DFT results

non-crystalline In–Ga–Zn oxide with [In]:[Ga]:[Zn] = 2:3:1, In atom (bonded to 6 O; 3.65 Å from the defect) at an O vacancy (charge 0; the missing O was bonded to 3 In; nearest metals In at 1.8 Å, In at 2.0 Å, In at 2.5 Å, Zn at 3.4 Å and Ga at 3.5 Å); HSE06 on r2SCAN geometries (remark: such values missed their lab check, which had only other elements; a learned potential made the glass); quadrupole coupling C_Q of ¹¹⁵In: 128 MHz
amorphous InGaO_x (In/Ga = 1/1), In atom (bonded to 5 O at 2.08 to 2.26 Å) (the lower in coupling of 2 such), non-defective cell, melt-quench realization 8; HSE06 on r2SCAN geometries (remark: such values missed their lab check, which had only other elements; a learned potential made the glass); quadrupole coupling C_Q of ¹¹⁵In: 216 MHz
amorphous InGaO_x (In/Ga = 2/1), In atom (bonded to 6 O at 2.13 to 2.32 Å), non-defective cell, melt-quench realization 7; HSE06 on r2SCAN geometries (remark: such values missed their lab check, which had only other elements; a learned potential made the glass); quadrupole coupling C_Q of ¹¹⁵In: -196 MHz
amorphous InGaO_x (In/Ga = 1/5), In atom (bonded to 6 O; 3.99 Å from the defect) at an O vacancy (charge +2; the missing O was bonded to 3 Ga; nearest metals Ga at 1.7 Å, Ga at 2.1 Å, Ga at 2.2 Å, Ga at 2.5 Å and Ga at 3.3 Å); HSE06 on r2SCAN geometries (remark: such values missed their lab check, which had only other elements; a learned potential made the glass); quadrupole coupling C_Q of ¹¹⁵In: -247 MHz
In$_2$O$_3$ in the amorphous phase, In atom (bonded to 5 O at 2.10 to 2.21 Å), non-defective cell, melt-quench realization 7; DFT-r2SCAN (remark: such values missed their lab check, which had only other elements; a learned potential made the glass); quadrupole coupling C_Q of ¹¹⁵In: -151 MHz; field-gradient asymmetry η: 0.20
non-crystalline In–Ga–Zn oxide with [In]:[Ga]:[Zn] = 10:1:1, In atom (bonded to 5 O; to 6 O without the defect; 2.40 Å from the defect) at an O vacancy (charge 0; the missing O was bonded to 4 In; nearest metals In at 1.5 Å, In at 1.9 Å, In at 2.4 Å, In at 2.6 Å and In at 3.7 Å); HSE06 on r2SCAN geometries (remark: such values missed their lab check, which had only other elements; a learned potential made the glass; includes a lasting rearrangement of the glass); quadrupole coupling C_Q of ¹¹⁵In: 154 MHz
non-crystalline In–Ga–Zn oxide with [In]:[Ga]:[Zn] = 3:1:1, In atom (bonded to 6 O at 2.07 to 2.53 Å), non-defective cell, melt-quench realization 6; HSE06 on r2SCAN geometries (remark: such values missed their lab check, which had only other elements; a learned potential made the glass); quadrupole coupling C_Q of ¹¹⁵In: -253 MHz
amorphous InZnO_x (In/Zn = 5/1), In atom (bonded to 6 O; 3.82 Å from the defect) (the lower in coupling of 2 such) at an O vacancy (charge 0; the missing O was bonded to 3 In; nearest metals In at 2.3 Å, In at 2.3 Å, In at 2.4 Å, In at 2.8 Å and In at 3.2 Å); HSE06 on r2SCAN geometries (remark: such values missed their lab check, which had only other elements; a learned potential made the glass); quadrupole coupling C_Q of ¹¹⁵In: -292 MHz
amorphous InGaO_x (In/Ga = 3/1), In atom (with a share of the trapped electrons; neighbours O at 2.14, 2.16, 2.33 and 2.48 Å; nearest metal In at 2.90 Å; 4.56 Å from the defect) at interstitial H (charge -1; as a hydroxyl; nearest metals Ga at 2.4 Å, In at 2.4 Å, In at 2.5 Å, In at 2.7 Å and In at 3.5 Å); LAK on r2SCAN geometries (remark: such values missed their lab check, which had only other elements; a learned potential made the glass; metals trap two of the electrons, and in HSE06 such forms are almost never as stable as charge +1; includes a lasting rearrangement of the glass); quadrupole coupling C_Q of ¹¹⁵In: -430 MHz; field-gradient asymmetry η: 0.22
amorphous InZnO_x (In/Zn = 2/1), In atom (bonded to 5 O; 2.53 Å from the defect) at an O vacancy with one H 3.8 Å away (charge -1; as H on metal; the missing O was bonded to 3 In and 1 Zn; the metals nearest to the vacant site are Zn at 1.8 Å, In at 1.8 Å, In at 2.2 Å, Zn at 2.9 Å and In at 3.2 Å); LAK on r2SCAN geometries (remark: such values missed their lab check, which had only other elements; a learned potential made the glass; it may ionize in a larger cell; metals trap two of the electrons, and in HSE06 such forms are almost never as stable as charge +1; the sign means little, as η is near 1); quadrupole coupling C_Q of ¹¹⁵In: 69 MHz
non-crystalline In–Ga–Zn oxide with [In]:[Ga]:[Zn] = 3:2:1, In atom (bonded to 6 O; 2.80 Å from the defect) at interstitial H (charge +1; as a hydroxyl; nearest metals Ga at 2.5 Å, In at 2.6 Å, In at 2.7 Å, In at 2.8 Å and In at 2.8 Å); LAK on r2SCAN geometries (remark: such values missed their lab check, which had only other elements; a learned potential made the glass); quadrupole coupling C_Q of ¹¹⁵In: 172 MHz
non-crystalline In–Ga–Zn oxide with [In]:[Ga]:[Zn] = 2:1:3, In atom (bonded to 4 O at 2.08 to 2.12 Å), non-defective cell, melt-quench realization 5; HSE06 on r2SCAN geometries (remark: such values missed their lab check, which had only other elements; a learned potential made the glass); quadrupole coupling C_Q of ¹¹⁵In: 208 MHz